Compound, Space group, Theory, Result, measured
Y2Fe2B2C, "C2/m, No. 12", r²SCAN with spin–orbit coupling, anisotropy constant K 0.082 MJ/m³; magneto-crystalline anisotropy energy E_MCA 0.024 meV per magnetic atom, -
CaMn(SO4)2, "P-3m1, No. 164", r²SCAN with spin–orbit coupling, anisotropy constant K 0.0001 MJ/m³; magneto-crystalline anisotropy energy E_MCA 0.0001 meV per magnetic atom, -
MgTiCo2, Fm-3m, r²SCAN with spin–orbit coupling, anisotropy constant K -0.55 MJ/m³; magneto-crystalline anisotropy energy E_MCA -0.091 meV per magnetic atom, -
Fe4CoRh, "C2/m, No. 12", r²SCAN with spin–orbit coupling, anisotropy constant K 0.033 MJ/m³; magneto-crystalline anisotropy energy E_MCA 0.0031 meV per magnetic atom, -
MgNiPt2, "Cmmm, No. 65", r²SCAN with spin–orbit coupling, anisotropy constant K 1.69 MJ/m³; magneto-crystalline anisotropy energy E_MCA 0.59 meV per magnetic atom; anisotropy field 18 T; dimensionless magnetic hardness (κ) 6.26; theoretical maximum energy product 11 kJ/m³, -
Y3Co7Al2, "R-3m, No. 166", r²SCAN with spin–orbit coupling, anisotropy constant K -0.047 MJ/m³; magneto-crystalline anisotropy energy E_MCA -0.0076 meV per magnetic atom, -
L10 MnIr, -, r²SCAN with spin–orbit coupling, anisotropy constant K -22.3 MJ/m³; magneto-crystalline anisotropy energy E_MCA -3.8 meV per magnetic atom, -
Ti2Mn, "Cmcm, No. 63", r²SCAN with spin–orbit coupling, anisotropy constant K 0.036 MJ/m³; magneto-crystalline anisotropy energy E_MCA 0.0098 meV per magnetic atom, -
TiFeNiPt, "Pmmm, No. 47", r²SCAN with spin–orbit coupling, anisotropy constant K 0.99 MJ/m³; magneto-crystalline anisotropy energy E_MCA 0.32 meV per magnetic atom; anisotropy field 5.9 T, -
MnPd6Zn, "P4/mmm, No. 123", r²SCAN with spin–orbit coupling, anisotropy constant K -0.057 MJ/m³; magneto-crystalline anisotropy energy E_MCA -0.042 meV per magnetic atom, -
CoNi, P-3m1, r²SCAN with spin–orbit coupling, anisotropy constant K -0.23 MJ/m³; magneto-crystalline anisotropy energy E_MCA -0.015 meV per magnetic atom, "Co0.5Ni0.5 (alloy, Fm-3m): magnetic anisotropy constant -0.0108 MJ/m³ (293 K, K1; composition in %)"
InVBr2F, "P4/mmm, No. 123", r²SCAN with spin–orbit coupling, anisotropy constant K -0.051 MJ/m³; magneto-crystalline anisotropy energy E_MCA -0.038 meV per magnetic atom, -